First-principles data

We ran r²SCAN on RuScMg2O6 [C2] and found that its net magnetic moment is 0.00 μB/atom.
When La2Sb2AsTe [P4/nmm] is calculated with r²SCAN+rVV10, the net magnetic moment is 0.00 μB/atom.